First-principles data

[derived from Berry phases for the Born charges (r2SCAN+rVV10)] Mn3Sb2S6 (Cmc21): average Sb BEC = 5.08 e
[derived from Berry phases for the Born charges (r2SCAN+rVV10)] MnSb2S4 (R-3m): average Sb BEC = 4.95 e